1. Y at an Zr site in a-Zr₄₁Si₁₁N₄₈, avg. over sites: PBEsol on r2SCAN geometries (remark: not checked against measurements; a learned potential made the glass; some hops don't start from their lowest state; some hops differ from the host atom's; sites were chosen for an easy hop of the host's atom) impurity–vacancy binding energy with a neighboring V_Zr (positive values mean attraction) 0.08 eV, Q − Q_self for the vacancy hop, with Zr as the self-diffusing atom (barrier difference less binding) -0.66 eV
2. La at an Zr site in a-Zr₄₁Si₁₁N₄₈, avg. over sites: DFT-r2SCAN (remark: not checked against measurements; a learned potential made the glass; some hops differ from the host atom's; sites were chosen for an easy hop of the host's atom) impurity–vacancy binding energy with a neighboring V_Zr (positive values mean attraction) 0.17 eV, Q − Q_self for the vacancy hop, with Zr as the self-diffusing atom (barrier difference less binding) -1.40 eV